Task: estimate the LAK on r2SCAN geometries result for an O atom (neighbours Zn at 1.90 Å (which has 3 O), In at 2.08 Å (5 O), In at 2.12 Å (6 O); 2.55 Å from the defect) at interstitial H (charge 0; as H on metal; nearest metals Zn at 1.7 Å, Zn at 2.0 Å, Ga at 2.7 Å, Zn at 2.9 Å and In at 3.2 Å) in non-crystalline InGaZnO4 (remark: a learned potential made the glass; this form is never the stable one in HSE06).
Answer: oxygen-17 isotropic hyperfine coupling (HFC) -27.5 MHz, principal ¹⁷O hyperfine coupling constant of smallest magnitude -9.2 MHz, principal ¹⁷O hyperfine coupling constant of intermediate magnitude -9.3 MHz and largest-magnitude principal value of the ¹⁷O hyperfine tensor -64.0 MHz

Task: estimate the r2SCAN+rVV10//rev-vdW-DF2 result for the reaction CuI* + SiH3* → Cu* + SiH3I* on Cu(111) (remark: this method puts whole depositions too far uphill).
Answer: reaction energy for separately adsorbed reactants and products 1.08 eV